alpha-quartz SiO2 [P3221], interstitial Pt, charge -1, spin 1/2, about C1 symmetry, nucleus: O with 2 Si at 1.61 Å, 2.81 Å from the atom with the most spin | HSE06 hybrid DFT (remark: this charge is never the stable one) | a_iso(¹⁷O) -9.19 MHz | uniaxial hyperfine constant b of the oxygen-17 nucleus (A∥ = a + 2b) -1.27 MHz | eQV_zz/h at the ¹⁷O nucleus -5.80 MHz | nuclear quadrupole coupling asymmetry η 0.06 | Voronoi atomic spin population ρ 0.014 electrons | s-orbital spin population in the atom's PAW sphere 0.001 electrons
ferroelectric orthorhombic HfO₂, hafnium–oxygen divacancy, charge -1, spin 1/2, on the O site with 3 Hf at a mean 2.10 Å, about C1 symmetry, nucleus: O with 3 Hf at 2.03 to 2.14 Å, 2.72 Å from the atom with the most spin | r2SCAN on HSE06 geometries (remark: this charge is never the stable one; the electron may be partly the host's own; in a test radical the isotropic part was over 25% off the all-electron value) | a_iso(¹⁷O) -4.71 MHz | uniaxial hyperfine constant b of the oxygen-17 nucleus (A∥ = a + 2b) -3.74 MHz